Calculated properties

formula & space group & case & method & defect formation energy [eV] \\
\hline
orthorhombic LaPdGe$_{2}$ & Cmcm & neutral point defect V$_{Pd}$, under palladium-rich conditions & r2SCAN & 1.81 \\
tetragonal BaHfN$_{2}$ & P4/nmm & neutral point defect V$_{Hf}$, under hafnium-rich conditions & r2SCAN & 8.88 \\
rhombohedral Li$_{2}$NiSn$_{3}$O$_{8}$ & R$\bar{3}$m & neutral point defect V$_{O}$, under oxygen-rich conditions & r²SCAN+U & 4.49 \\
KMg2Au3 & Cmcm & neutral Mg vacancy, Mg-rich & r2SCAN & 1.73 \\
β-GaS & - & neutral point defect V$_{S}$, under sulfur-rich conditions & r²SCAN+rVV10 & 3.21 \\
orthorhombic Zr$_{3}$TaN$_{2}$ & Cmcm & neutral point defect V$_{N}$, under nitrogen-rich conditions & r2SCAN & 3.64 \\
CdAl2GeN4 & I-42m & neutral N vacancy, N-rich & r2SCAN & 3.76 \\
monoclinic KAuHg & C2/m & neutral point defect V$_{K}$, under potassium-rich conditions & r2SCAN & 1.56 \\